First-principles data

HgPo in Fm-3m
functional: derived from the RPA on a second structure type (on r2SCAN's orbitals)
abs(E_RPA − E_RPA(zinc blende)): 13 meV/atom

NaCl-type RbI
functional: derived from the RPA on a second structure type (on r2SCAN's orbitals)
abs(E_RPA − E_RPA(zinc blende)): 153 meV/atom

TlI in Fm-3m
functional: derived from the RPA on a second structure type (on r2SCAN's orbitals)
abs(E_RPA − E_RPA(zinc blende)): 187 meV/atom

CdO in Fm-3m
functional: derived from the RPA on a second structure type (on r2SCAN's orbitals)
abs(E_RPA − E_RPA(zinc blende)): 93 meV/atom